[DFT-PBEsol] Al5P3Se3 (Pmm2): directional harmonic mean hole mass ⟨1/mh*⟩⁻¹ = 0.717 m_0, isotropic shear modulus μ (Hill approximation) = 30.37 GPa, aggregate Young's modulus Y (VRH) = 77.34 GPa, largest normal-mode wavenumber at the simulation cell's Brillouin-zone center = 452.0 cm-1, Poisson's ratio (Hill) = 0.273, longitudinal sound velocity vl (polycrystalline) = 5.554 km/s
[DFT-PBEsol] CaPdAgGa (R3m): electron-phonon resistivity at 300 K = 16.2 μΩ-cm
[DFT-r2SCAN] gold silicide (Au4Si) (I-42m), -3% uniaxial strain along [110] (remark: without LO-TO splitting): top zone-centre optical mode = 320 cm-1
[GFN1-xTB (tight binding)] 3R-MoS2, +3% uniaxial strain along [0001] (remark: doubtful: it relaxed to a cell whose proportions differ from the given one's by over 8%): E(ε) − E(0) = 3.066 meV atom⁻¹, uniaxial normal stress (compression negative) = 1.685 GPa